Computed values

Task: estimate the HSE06 result for Al4As3B4N4P [P-6m2] (remark: doubtful: it includes the strain energy of another functional's geometry).
Answer: ΔE_mix vs. P-6m2 AlBNAs and P-6m2 AlBNP -3.091 meV atom⁻¹

Q: What does r²SCAN+rVV10 give for Al2B2N2AsP [Pmm2] (remark: doubtful: it includes the strain energy of another functional's geometry)?
A: The ΔE_mix vs. P-6m2 AlBNAs and P-6m2 AlBNP is -4.455 meV atom⁻¹.